{"formula": "ZnGa2O4", "sg": "P4122", "case": "(112) surface", "xc": "r²SCAN", "surface energy [J m-2]": 1.51}
{"formula": "Be5CO5", "sg": "#31", "xc": "r²SCAN", "ΔEf [eV per atom]": -2.62}
{"formula": "molybdenum(IV) telluride", "sg": "#12", "xc": "r²SCAN", "maximum on-site magnetic moment [Bohr magnetons]": 0.76, "spontaneous magnetization [T]": 0.00, "modulus of the electron spin polarization P(EF) [%]": 0.00, "E(lowest non-FM order) − E(FM) [meV per magnetic atom]": -36}
{"formula": "Au2TlSb", "sg": "#26", "xc": "r²SCAN", "V/N [Å³ per atom]": 27.0}
{"formula": "Zn16Zr15TiN32", "sg": "P1", "xc": "r²SCAN", "G [GPa]": 36, "elastic modulus (E) [GPa]": 99}
{"formula": "rhodium orthovanadate", "sg": "#30", "xc": "r2SCAN+U", "bulk elastic modulus [GPa]": 218}
{"formula": "Th2SCl2", "sg": "#166", "xc": "r2SCAN+rVV10", "G [GPa]": 16, "elastic modulus (E) [GPa]": 42}
{"formula": "(10-14)-oriented chromium diboride surface", "sg": "#166", "case": "nonmagnetic calculation", "xc": "PBEsol", "vacuum work function [eV]": 5.03, "experiment": "CrB2 (P6/mmm): work function 3.36 eV"}